- (11-20) KSrCO3F surface (P-6m2, hexagonal), 7.8 Å film: r²SCAN+D3(BJ)-ATM electron affinity 1.46 eV
- Ti2Te3S, sheet: hybrid DFT (HSE06) (remark: doubtful) electron affinity 4.81 eV